PtCd2 (P4/mmm) by r2SCAN → density 10.76 g/cm³, energy above competing phases -31 meV/atom, cohesive energy 2.98 eV/atom, states at Fermi level 0.28 per eV per atom
Mn2BiSb (P-6m2) by r2SCAN → density 7.95 g/cm³, energy above competing phases 3 meV/atom, cohesive energy 2.96 eV/atom, states at Fermi level 0.39 per eV per atom
disilicon hexaiodide (R-3) by r2SCAN+D4 → density 4.00 g/cm³, energy above competing phases -18 meV/atom
silver hexafluorogermanate (P-31m) by r2SCAN+D4 → density 5.38 g/cm³, energy above competing phases -32 meV/atom